First-principles data

N vacancy with added F near the Si<sub>3</sub>N<sub>4</sub>/Si(001) interface, depth in a-Si<sub>3</sub>N<sub>4</sub> = 3.7 Å, relative to interface 1
functional: HISS
remark: one site in one model; the same calculation in HSE06 missed its lab check
E(+2/0) − E<sub>V</sub>, with E<sub>V</sub> of Si: 0.40 eV